Within r2SCAN+rVV10 shifted to the HSE06 gap, C14H10O4Sn (P-1) is found to have a refractive index at 589 nm (at 5° from b) of 2.06, a refractive index at 589 nm (nearly perpendicular to the bc plane) of 2.12 and a refractive index at 589 nm (nearly perpendicular to the ab plane) of 2.23.
Within r2SCAN, Li2Nd2Si3 (Cmcm) is found to have a states at the Fermi level of 0.14 per eV per atom.
Nb2Ir2GaSb (I-42d) was studied in r2SCAN, where its quadrupole coupling size (Ga) equals 3.00 MHz, its highest NQR line (Ga) equals 1.50 MHz, its field gradient Vzz (Sb) equals 1.43 ×10²¹ V/m², its field gradient's asymmetry (Sb) equals 0.00, its quadrupole coupling size (Sb) equals 18.7 MHz and its highest NQR line (Sb) equals 5.62 MHz.
Within r2SCAN+rVV10, C4H8ClCuOS (P21/c) is found to have an elastic constant (C44) of 13.9 GPa, an elastic constant (C55) of 9.5 GPa, an elastic constant (C66) of 13.8 GPa, an elastic constant (C15) of -3.9 GPa, an elastic constant (C25) of -4.9 GPa and an elastic constant (C35) of 5.1 GPa.
Ir5Zn2SiB2 (P4/mbm) was studied in r2SCAN, where its nearest neighbours (Ir–B) equals 2.16 Å, its nearest neighbours (Ir–Si) equals 2.50 Å and its nearest neighbours (Zn–B) equals 2.62 Å.
Within r2SCAN, Sm7VO4Se8 (Pbam) is found to have a net moment without 4f moments of 2 μB per formula unit and a magnetisation without 4f moments of 0.053 T.
Within r2SCAN, Zr4CuSb7 (P4bm) is found to have a states at the Fermi level of 0.42 per eV per atom.
Y4Nb2Zn3C3 (C2/c) was studied in r2SCAN, where its mean Bader basin volume (Y) equals 15.9 Å³, its mean Bader basin volume (Nb) equals 15.4 Å³, its mean Bader basin volume (Zn) equals 25.2 Å³ and its mean Bader basin volume (C) equals 16.3 Å³.